Calculated properties

[r2SCAN meta-GGA] BeGe2SeSiZr2 in P4/nmm, no. 129: ΔEf = -0.8 eV per atom
[r2SCAN meta-GGA] Hf10B5Se6 in P-3m1: ΔEf = -1.2 eV per atom
[r2SCAN meta-GGA] Al3B16Hf11 in P-6m2, no. 187: ΔEf = -0.9 eV per atom
[r2SCAN meta-GGA] NaCaLa3O6 in R-3c: ΔEf = -3.3 eV per atom
[r²SCAN+rVV10] Gd2HfMgO8Rb4 in Cmcm, no. 63: ΔEf = -2.8 eV per atom
[r²SCAN+rVV10] rock-salt HfN in Fm-3m, no. 225: ΔEf = -2.0 eV per atom; vs measured: formation enthalpy = -88.24 kcal/mol (cubic)
[r2SCAN meta-GGA] CoMoSi4Tc2Th2 in Ibam, no. 72: ΔEf = -0.6 eV per atom
[r2SCAN meta-GGA] AgAlS6Te2Zn6 in Pmn2_1, no. 31: ΔEf = -0.8 eV per atom
[r2SCAN meta-GGA] InSe3Ta in Pnma, no. 62: ΔEf = -0.7 eV per atom
[r²SCAN+D4] HfSiTe in P-3m1, no. 164: ΔEf = -0.7 eV per atom
[r2SCAN meta-GGA] Cm3NbO7 in C222_1, no. 20: ΔEf = -3.4 eV per atom
[HSE06 hybrid DFT] As2In2Sr in P6_3/mmc, no. 194: ΔEf = -0.7 eV per atom